Simulation summary

We ran r²SCAN on epsilon-NiIn (space group P6/mmm) and found that its out-of-plane (c-axis) ρλ product is 6.088 10⁻¹⁶ Ω m².
We ran LDA on SrSnSe$_2$ (space group R$\bar{3}$m) and found that its lowest zone-center optical phonon frequency (negative if imaginary) is 69.82 1/cm.
We ran rMS-RPBEl on BaSr$_3$SSe$_3$ (space group Pmmm) and found that its E$_f$ is -2.09 eV atom⁻¹.
We ran MACE-MPA-0 (machine-learned potential) on CaSn$_2$Se$_3$ (space group P$\bar{3}$m1) and found that its average volume per atom is 27.8 Å³ per atom.